Calculated properties

Q: What does DD-PBE0 on HSE06 geometries give for Mo on the Al site (Mo_Al) in 2H-aluminum nitride (charge -1, spin 2, about C1 symmetry, nucleus: N with 3 Al at 1.86 Å and 1 Mo at 2.12 Å, 2.12 Å from the atom with the most spin)?
A: The ¹⁴N isotropic hyperfine coupling constant is -1.64 MHz, the ¹⁴N dipolar HFCC A_dip (A∥ = A_iso + 2A_dip) is -0.77 MHz, the ¹⁴N nuclear quadrupole coupling constant is 0.63 MHz and the net spin within the atom's Voronoi cell is 0.124 electrons.